DFT results

[rev-vdW-DF2] CH₃CH₂NHCH₃/NiSi(111) with mixed Ni/Si termination (remark: this method missed its lab check): adsorption energy ΔE_ads (exothermic negative) = -1.58 eV, energy of formation from CH₄(g), NH₃(g) and H₂(g) = 0.86 eV
[ωB97M-V//r²SCAN+rVV10] H₂O adsorbed on H-terminated Ge(111), with one H on each top Ge atom, coverage 0.80 per nm², intact (remark: not checked against measurements): adsorbate binding energy Eb (more negative = stronger binding) = -0.13 eV
[rev-vdW-DF2//r²SCAN+rVV10] CF2 adsorbed on bare Si(100), with buckled dimers (p(2×2)), coverage 0.85 per nm², intact (remark: the same calculation in r2SCAN+rVV10 missed its lab check): adsorbate binding energy Eb (more negative = stronger binding) = -2.40 eV
[rev-vdW-DF2//r²SCAN+rVV10] Cl2 adsorbed on α-quartz SiO2(0001) with 9.7 geminal silanols per nm², coverage 0.70 per nm², intact (remark: the same calculation in r2SCAN+rVV10 missed its lab check): adsorbate binding energy Eb (more negative = stronger binding) = -0.21 eV
[ωB97M-V//r²SCAN+rVV10] MoF₆ on hydroxylated m-HfO₂ (1̄11) with 2.3 on-top OH, 2.3 bridging OH and 2.3 co-adsorbed H₂O molecules per nm², coverage 0.76 per nm², intact (remark: not checked against measurements; a bond of the surface opens): adsorbate binding energy Eb (more negative = stronger binding) = -2.56 eV
[rev-vdW-DF2//r²SCAN+rVV10] Si2H6 adsorbed on fluorinated α-Al2O3(0001), with 15.3 bridging F per nm², coverage 0.73 per nm², intact (remark: not checked against measurements): adsorbate binding energy Eb (more negative = stronger binding) = -0.21 eV
[optB88-vdW//rev-vdW-DF2] O3 adsorbed on Rh(111) precovered with 1.9 (EtCp) per nm², 1.57 nm² cell (remark: the same calculation in rev-vdW-DF2 missed its lab check on clean surfaces; includes a transfer of charge that depends on the cell, and is probably overstated; an adsorbed state may be short-lived; only a state on top of the layer, and a chemisorbed one may have been missed; it may split as it lands): adsorption energy ΔE_ads (exothermic negative) = -0.99 eV
[r²SCAN+rVV10//rev-vdW-DF2] AlH₂F/CoAl(110) with mixed Al/Co termination (remark: the same calculation in rev-vdW-DF2 missed its lab check; the slab's lower magnetic state isn't used): adsorption energy ΔE_ads (exothermic negative) = -4.00 eV, formation energy relative to Al(s), HF(g) and H₂(g) = -4.33 eV